RbCu2AgTeSe (Cm) was studied in HSE06, where its mean distance from Cu to its 6 nearest neighbours equals 2.672 Å and its mean distance from Ag to its 6 nearest neighbours equals 2.787 Å.
Within r²SCAN, Cu3SbTe4 (No. 12) is found to have a mean distance from Cu to its 6 nearest neighbours of 2.860 Å.
Ta4Cu3AgAl4 (P2/m) was studied in r²SCAN, where its mean distance from Cu to its 6 nearest neighbours equals 2.481 Å and its mean distance from Ag to its 6 nearest neighbours equals 2.534 Å.